## amorphous In-Ga-Zn oxide (In:Ga:Zn = 1:3:6), Zn atom (neighbours O at 1.95, 2.03, 2.09, 2.09 and 2.21 Å; nearest metal Zn at 2.67 Å; 2.82 Å from the defect) at interstitial H (charge +1; as a hydroxyl; nearest metals Zn at 2.4 Å, Zn at 2.5 Å, Zn at 2.6 Å, Zn at 2.8 Å and Zn at 2.9 Å)
LAK ΔSCF on r2SCAN geometries results
remark: not checked against measurements; a learned potential made the glass; includes a lasting rearrangement of the glass; without the cell's charged background, about 0.2 eV higher per unit of positive charge
core-level Zn 2p binding-energy shift (relative to its element's mean in the defect-free film): -0.23 eV